First-principles data

Crystal  Case  Method  Remark  Change in electron barrier height, ΔΦB,n (positive = higher EWF) [eV]
oxygen vacancy defect in an amorphous HfO₂ capacitor with top and bottom TiN(111) electrodes and 5.2 more oxygen atoms per nm²  interface #2, 1.6 Å from the electrode's outermost atomic layer, first shell of 3 Hf and 3 Ti, 8.6×10¹³/cm²  HSE06  one site in one model; run without spin; only its sign was checked against measurements  -0.24